DFT results

- TiO2 in the rutile structure, biaxially strained (111) film, ε = +1%, space group C2/c: r2SCAN+rVV10 (remark: not checked against measurements; its symmetry isn't settled) oxygen character of the valence-band-edge states 0.96, fractional contribution of titanium to the conduction band edge 0.97
- gaseous NbI2⁻, quintet, anion of: niobium diiodide: ωB97X-D3(BJ) ZPE correction 0.025 eV
- ZrHfO4 (space group Cmmm), As_i center, under the most favourable growth conditions for the dopant, Δμ_As = 0 eV relative to the elemental phase: r2SCAN with HSE06 band edges (remark: a lower state may be missing; an unsure finite-size correction; not checked against measurements) E_form at the VBM (q = +5) -8.62 eV, E_form at the VBM (q = +4) -5.67 eV
- diamond cubic Si (space group Fd-3m), Cr_Si center, S = 3/2 center, net charge -1, symmetry ~C3v: DD-PBE0 on HSE06 geometries total spin population on the Cr atoms 3.25 electrons, total spin population on the Si atoms -0.25 electrons
- the product complex of the gas-phase ligand exchange Ir(acac)(CO)2 + BCl3 → IrCl(CO)2 + BCl2OC(CH3)(CHC(CH3)(O)), singlet; acac: acetylacetonate: PW6B95-D3(BJ)//ωB97X-D3(BJ) (remark: not checked against measurements) relative enthalpy at 298 K (vs. separated reactants) -129.0 kJ mol⁻¹
- AlN(10-10), with one F on each top Al and one H on each top N, etch step *Al + *NH + HCl(g) + H2O(g) → *Al-Cl + *NH-H + H2O(g) (HCl splitting its H-Cl bond over Al and NH, with H2O as the proton's relay), 0.93 nm² cell: r2SCAN+rVV10 (remark: not checked against measurements; a better way to the gas may need less) desorption energy E_des of the volatile product 0.67 eV
- transformation of Br2 plus SiH2(SiH3)2 into HBr plus SiHBr(SiH3)2 under aqueous conditions, un-ionized molecules at 1 M in pure water, without explicit solvation: DLPNO-CCSD(T)/CBS//B3LYP-D4 plus ωB97M-V/SMD solvation (remark: checked against only a few measurements) Gibbs free energy of reaction at 25 °C -187.4 kJ mol⁻¹
- O-terminated TiN(111) with 1 ML O on the sites of the next N layer and H on 1/3 of the O atoms, reaction O-H* + Ta(NMe2)5 → O-Ta(NMe2)4* + HNMe2 (Ta(NMe2)5 = pentakis(dimethylamido)tantalum), surface cell area 0.93 nm²: r2SCAN+rVV10 (remark: not checked against measurements; crowded by its periodic images) ΔEr for non-interacting reactants going to non-interacting products -0.93 eV
- amorphous In-Ga-Zn oxide (In:Ga:Zn = 4:2:3), O atom (bonded to 1 In, 1 Ga and 1 Zn; 3.70 Å from the defect) at an O vacancy (charge +2; the missing O was bonded to 2 In and 2 Zn; nearest metals Zn at 2.3 Å, In at 2.5 Å, Zn at 2.6 Å, In at 3.1 Å and In at 3.3 Å): DFT (r2SCAN) (remark: not checked against measurements; a learned potential made the glass; without the cell's charged background, about 0.2 eV higher per unit of positive charge; with the core hole its sign may differ) O 1s binding energy shift in the initial-state approximation, relative to the O mean in the pristine film -0.24 eV, initial-state contribution to the O 1s binding energy shift, referenced to the same atom with no defect present 0.15 eV
- slab model of the orthorhombic Pca21 HfO2 (111) surface (free-standing, 8 cation layers), polar direction c, 45 Å² surface cell with 1 H⁺ attached to the negative face and 1 OH⁻ to the positive face: r2SCAN+rVV10 (remark: not checked against measurements; sensitive to the arrangement of H; the k-mesh can miss a band edge) electron affinity E_vac − EC (bulk EC, surface with positive bound polarization charge) 2.15 eV, electron affinity from the bulk CBM at the negative polar surface 1.45 eV
- bare NiAl(110), surface Al atom (bonded to 6 Ni and 4 Al, and to O of the adsorbate; level with the adsorbate-free surface's top heavy atom; one of 2 alike) beside intact adsorbed OH, coverage 1.08 per nm²: RPBE ΔSCF on r2SCAN+rVV10 geometries (remark: its lab check passed, but had no case like this) Al 2p3/2 relative binding energy (substrate line set to zero) 0.46 eV
- gaseous IrF3(NH2), name: amidotrifluoroiridium: ωB97X-D3(BJ) Hirshfeld charge q(Ir) 0.55 e, min. signed Hirshfeld charge on one F atom -0.25 e, maximum F partial atomic charge (Hirshfeld) -0.19 e, Hirshfeld charge of the amido ligand 0.08 e, Ir Hirshfeld spin population 1.96, lowest spin population on an individual fluorine atom from Hirshfeld analysis 0.16
- deprotonation of [VO(OH)(H2O)4]²⁺ in water to give [VO2(H2O)4]⁺ and H⁺: DLPNO-CCSD(T)/CBS//B3LYP-D4 plus ωB97M-V/SMD solvation with no outer waters and a literature proton hydration energy (remark: the same calculation in ωB97M-V/SMD missed its lab check; the method's mean absolute error on like measurements is 4.4 log units) pKa (25 °C) -14.3
- wurtzite-type AlN with calcium substituted on 25% and zirconium on 25% of the cation sites, zero pressure, one Al24Ca12Zr12N48 SQS: DFT (LDA) (remark: not checked against measurements) lattice constant a 3.413 angstrom, lattice parameter c 5.028 angstrom
- hcp Ru, Va_Ru-Ag_Ru complex, at the lowest point of the migration energy curve: RPBE (remark: a rival form or path lies close; the same calculation in PBEsol missed its lab check) relaxation volume -0.4 Å3
- clean (110) surface of molybdenum, reaction MoO2Br2 → MoOBr2* + O* at a full inhibitor layer of acetylacetone (enol) (bound by Hacac → C5H7O2* + ½ H2; 3.3 per nm²), surface cell area 1.54 nm²: r2SCAN+rVV10 (remark: not checked against measurements) ΔEr for forming the adsorbed products from the non-interacting reactants -1.77 eV
- reaction WCl* + H* → W* + HCl* on W(110): r2SCAN+rVV10//rev-vdW-DF2 (remark: this method puts whole depositions too far uphill) reaction energy for separately adsorbed reactants and products 2.61 eV
- SOCl2 adsorbed on a bare TiSi2 (C54) (001) slab, coverage 0.64 per nm², reacted: split into S (on Si and Ti), O (on Si and Ti) and 2 × Cl (on Ti), 1 S-O and 2 S-Cl bonds opened: r2SCAN+rVV10 (remark: the thin slab distorts; the surface is metastable, as it has a lower form) nonlocal vdW term of the adsorption energy -0.39 eV
- [Si(C2H3NO2)(OH)3]- (solvent: water), trigonal bipyramidal, singlet, ligand bound by 1 O on N and 1 carbonyl O; ligand, in any protonation state: acetohydroxamate: ωB97M-V/SMD//B3LYP-D4 with 12 explicit outer waters summed IAO partial charge of the outer waters -0.35 e
- H_i in a-Ga2O3, site average: HSE06 (relaxed in HSE06) (remark: a learned potential made the glass; not checked against measurements; some of its traps are shallow in r2SCAN, and may ionise in a larger cell) reaction energy ΔE for converting the hydride to OH beside two trapped electrons in the -1 charge state -0.16 eV
- gas-phase dissociative electron attachment e⁻ + SnCl3(StBu) → SnCl3 + StBu⁻: ωB97M-V//ωB97X-D3(BJ) (remark: not checked against measurements) 0 K thermochemical threshold energy 0.81 eV
- amorphous InGaZnO4 generated with a cooling rate of 3 K/ps, O atom (bonded to 2 Ga and 1 Zn; 3.11 Å from the defect) at interstitial H (charge -1; as H on metal; nearest metals Zn at 1.7 Å, In at 1.8 Å, In at 2.8 Å, Ga at 3.3 Å and Zn at 3.5 Å): DFT (r2SCAN) (remark: not checked against measurements; a learned potential made the glass; usually not the lowest form at this charge; without the cell's charged background, about 0.2 eV higher per unit of positive charge; with the core hole its sign may differ) O 1s binding energy shift in the initial-state approximation, relative to the O mean in the pristine film 0.27 eV, initial-state contribution to the O 1s binding energy shift, referenced to the same atom with no defect present 0.10 eV
- the reaction SiH4* + Br* → SiH3* + HBr* on Si-terminated TiSi(210) (axes b < c < a): optB88-vdW//rev-vdW-DF2 (remark: the same calculation in rev-vdW-DF2 missed its lab check; only an estimate, as no saddle converged) E_act vs. separately adsorbed reactants 1.51 eV
- exchange reaction NbF5(g) + Zn(C2H5)2(g) → Nb(C2H5)F4(g) + Zn(C2H5)F(g): collision-limit rate theory on PW6B95-D3(BJ)//ωB97X-D3(BJ) (remark: not checked against measurements; no saddle was found, and the real rate may be far lower) upper bound on log10(k∞/cm³ molecule⁻¹ s⁻¹) at 100 °C -13.1, upper bound on log10(k∞/cm³ molecule⁻¹ s⁻¹) at 200 °C -12.2, upper bound on log10(k∞/cm³ molecule⁻¹ s⁻¹) at 300 °C -11.6, upper bound on log10(k∞/cm³ molecule⁻¹ s⁻¹) at 400 °C -11.2
- gas-phase dissociative electron attachment e⁻ + Zr(OMe)4 → Zr(OMe)3 + OCH3⁻: B2GP-PLYP-D3(BJ)//ωB97X-D3(BJ) (remark: not checked against measurements) 0 K thermochemical threshold energy 3.42 eV
- O interstitial in an electrode/dielectric/electrode stack of amorphous ZrO2 between TiN(001), at interface 2, 2.0 Å away from the last atomic plane of the electrode, 8.6×10¹³ cm⁻²: DFT (r2SCAN) (remark: one site in one model; the defect moves or rebonds away from this site; includes a wider rearrangement of the stack; the oxide holds a little charge at the Fermi level; only its sign was checked against measurements) change in electron barrier height, ΔΦB,n (positive = higher EWF) 0.01 eV
- CH3C(CH2)CH3* on Si-terminated TaSi2(10-12): rev-vdW-DF2 change in zero-point energy upon adsorption 0.01 eV, net adsorbate charge (Bader partitioning of the electron density) -1.19 e, ΔΦ_ads at an area of 1.53 nm² per adsorbate -0.45 eV, highest harmonic vibrational frequency of the adsorbate 2988 cm⁻¹
- the gas-phase dissociation HfF(NMe2)2⁻ → Hf(NMe2)2 + F⁻: ωB97M-V//ωB97X-D3(BJ) (remark: not checked against measurements) E_diss at 0 K 3.68 eV
- a-In-Zn-O (cation ratio In:Zn = 1:2), O atom (neighbours Zn at 2.00 Å (which has 4 O), Zn at 2.00 Å (4 O), Zn at 2.05 Å (4 O), In at 2.13 Å (3 O); 4.17 Å from the defect) at an O vacancy holding one H (charge 0; as H on metal; the missing O was bonded to 3 Zn; nearest metals Zn at 1.6 Å, Zn at 1.7 Å, Zn at 2.8 Å, Zn at 3.1 Å and In at 3.2 Å): DFT (r2SCAN) (remark: a learned potential made the glass; this form is never the stable one in HSE06) s-projected atomic spin population (PAW sphere) 0.004 electrons, l = 1 projected spin population in the atom's PAW augmentation sphere 0.067 electrons
- gaseous NiMe⁺, cation of: methylnickel: ωB97M-V//ωB97X-D3(BJ) lowest-energy spin multiplicity 3
- wurtzite-structure Al0.67Sc0.33N with 8.33% of its cation sites occupied by B, (0001) epitaxial film, +3% biaxial strain, alloy modeled by one Al28Sc16B4N48 SQS: r2SCAN+rVV10 (remark: this method missed its lab check) in-plane optical dielectric constant (perpendicular to c) 5.18, ε∞ parallel to c 5.51
- the reaction Al(CH3)ClF* → Al(CH3)F* + Cl* on Al/Ir-terminated IrAl(110): rev-vdW-DF2 (remark: this method puts whole depositions too far uphill) reaction energy for separately adsorbed reactants and products 0.07 eV